Calculated properties

r2SCAN+U predicts that triclinic NiV(BO3)2 [P-1] (T = 600 K) has a lattice thermal conductivity of 6.7 W/(m K), an isotopically pure lattice thermal conductivity of 6.8 W/(m K), a lattice thermal conductivity in 100 nm grains of 5.6 W/(m K), a lattice thermal diffusivity of 1.7 mm²/s, an isochoric heat capacity of 3.99 MJ/(m³ K) and a heat capacity weighted anharmonic linewidth percent of frequency of 2.4. DFT (r2SCAN) predicts that stannite-type copper zinc tin sulfide (T = 600 K) has a lattice thermal conductivity of 4.1 W/(m K), an isotopically pure lattice thermal conductivity of 4.1 W/(m K), a lattice thermal conductivity in 100 nm grains of 2.3 W/(m K), a lattice thermal diffusivity of 2.0 mm²/s, an isochoric heat capacity of 2.04 MJ/(m³ K) and a heat capacity weighted anharmonic linewidth percent of frequency of 4.9. DFT (r2SCAN) gives monoclinic Na2CeS3 [C2/m] (T = 300 K) a lattice thermal conductivity (a) of 2.2 W/(m K), a lattice thermal conductivity (b) of 1.8 W/(m K) and a lattice thermal conductivity (c) of 1.4 W/(m K). DFT (r2SCAN) gives cubic ordered Ga0.875Al0.125As [F-43m] (T = 300 K) a lattice thermal conductivity of 33 W/(m K), an isotopically pure lattice thermal conductivity of 34 W/(m K), a lattice thermal conductivity in 100 nm grains of 12 W/(m K), a lattice thermal diffusivity of 20 mm²/s, an isochoric heat capacity of 1.68 MJ/(m³ K) and a heat capacity weighted anharmonic linewidth percent of frequency of 0.40.